Calculated properties

Formula	Symmetry	Case	experiment	Theory	Result
Co2B (dicobalt boride)	Fddd, #70	-	Co2B (tetragonal, I4/mcm): density = 8.05 g/cm³	r²SCAN	theoretical density 8.28 g/cm³; formation energy with respect to competing phases 8 meV per atom; cohesive energy per atom 5.40 eV per atom; density of states at the Fermi level 0.60 per eV per atom
ordered Cd0.5Zn0.5As2	P21/c, #14	(100) facet	-	r²SCAN	VBM depth below vacuum 4.38 eV